[EAM (force field)] Co2Ni3Pt3Al4 in Pm, 1 + 1 superlattice (remark: doubtful: it relaxed to a cell whose proportions differ from the given one's by over 8%): bulk elastic modulus = 146 GPa
[PBEsol] Na2SrSeS in P3m1, m/n superlattice, m = 1, n = 1 (remark: doubtful): mh* (harmonic average over directions) = 0.812 m_e
[MACE-MPA-0 (machine-learned potential)] La2CoNi in P-6m2, 2 + 2 superlattice: E_f = -0.19 eV per atom
[HSE06] LiCoIrSi in F-43m, m/n superlattice, m = 1, n = 1: polycrystalline transverse sound velocity = 3.539 km s⁻¹, elastic Debye temperature θD = 526.6 K